First-principles data

Q: What does r2SCAN+U give for orthorhombic K2NaMoO5 (Pbcm, No. 57)?
A: The volume is 17.2 Å³ per atom.

Task: estimate the DD-RSH-CAM result for Na2Dy2Cu4Sc2S9 (C2/m) (remark: 4f levels left out).
Answer: calculated band gap 1.80 eV

Q: What does r2SCAN+rVV10 give for stannite Cu2CdSnS4 (I-42m)?
A: The net magnetic moment is 0.00 μB per atom.

Q: What does PBEsol give for eta-Nb3Ni2Si?
A: The bulk modulus is 203 GPa.